compound & space group & system & method & remark & result \\
\hline
YSc$_{3}$O$_{6}$ & P2$_{1}$/m & sodium at an interstitial site & a hydrogen-like model (on r2SCAN's band mass) & a hydrogen-like estimate & defect's donor level, below the conduction-band bottom 0.04 eV; defect's deepest level, from the nearer band edge 0.04 eV \\
cobalt antimony sulfide & P2$_{1}$3 & hydrogen at an interstitial site & a hydrogen-like model (on r2SCAN's band mass) & a hydrogen-like estimate & defect's donor level, below the conduction-band bottom 0.06 eV; defect's deepest level, from the nearer band edge 0.06 eV \\
y-yttrium pyrosilicate & - & sulfur at an interstitial site & r2SCAN, against HSE06's band edges & - & defect's donor level, below the conduction-band bottom 4.71 eV; defect's acceptor level, above the valence-band top 3.66 eV; defect's deepest level, from the nearer band edge 3.41 eV \\
Cu$_{2}$ZnSiTe$_{2}$Se$_{2}$ & C2 & antimony replacing silicon & r2SCAN, against HSE06's band edges & - & defect's donor level, below the conduction-band bottom 0.79 eV; defect's acceptor level, above the valence-band top 1.03 eV; defect's deepest level, from the nearer band edge 0.56 eV \\
ordered MgSe$_{0.5}$S$_{0.5}$ & P$\bar{4}$m2 & manganese at an interstitial site & r2SCAN, against HSE06's band edges & - & defect's donor level, below the conduction-band bottom 0.64 eV; defect's deepest level, from the nearer band edge 1.13 eV \\
InAsS4 & I-4 & interstitial H & r2SCAN, against HSE06's band edges & relaxed again to a volume 9% larger than its try's & defect's donor level, below the conduction-band bottom 1.32 eV; defect's deepest level, from the nearer band edge 1.32 eV; defect's acceptor level, above the valence-band top 1.72 eV; formation energy of interstitial H⁺ at the valence-band top -0.54 eV \\
ordered InAs$_{0.75}$P$_{0.25}$ & P$\bar{4}$3m & copper at an interstitial site & a hydrogen-like model (on r2SCAN+rVV10's band mass) & a hydrogen-like estimate & defect's donor level, below the conduction-band bottom 0.00 eV; defect's deepest level, from the nearer band edge 0.00 eV \\
orthorhombic bismuth niobate & - & silver at an interstitial site & r2SCAN, against HSE06's band edges & - & defect's donor level, below the conduction-band bottom 1.04 eV; defect's acceptor level, above the valence-band top 3.31 eV; defect's deepest level, from the nearer band edge 1.57 eV \\
spinel magnesium orthogermanate & - & sodium at an interstitial site & r2SCAN, against HSE06's band edges & - & defect's donor level, below the conduction-band bottom 1.00 eV; defect's deepest level, from the nearer band edge 1.00 eV \\
CdSb$_{2}$ & I4$_{1}$22 & cadmium self-interstitial & a hydrogen-like model (on r2SCAN+rVV10's band mass) & a hydrogen-like estimate & defect's donor level, below the conduction-band bottom 0.00 eV; defect's deepest level, from the nearer band edge 0.02 eV \\
RuSeS & P213 & Rh on Ru's site & a hydrogen-like model (on r2SCAN's band mass) & a hydrogen-like estimate & defect's donor level, below the conduction-band bottom 0.01 eV; defect's deepest level, from the nearer band edge 0.01 eV \\
Ag$_{2}$CdSiTeS$_{3}$ & Cm & cobalt replacing silicon & r2SCAN, against HSE06's band edges & - & defect's donor level, below the conduction-band bottom 1.44 eV; defect's acceptor level, above the valence-band top 0.40 eV; defect's deepest level, from the nearer band edge 0.40 eV; peak of the defect's emission 0.97 eV; defect's classical barrier to capture 1.83 eV \\